First-principles data

| Formula | Space group | Case | Method | Remark | Top optical phonon [cm-1] |
|---|---|---|---|---|---|
| YScGa$_4$N$_6$ | Cm | - | SevenNet-l3i5 (machine-learned potential) | without LO-TO splitting | 626 |
| MgZn$_2$Se$_3$ | P3m1 | on the lattice of MgZn2S3 | PBEsol | without LO-TO splitting | 406 |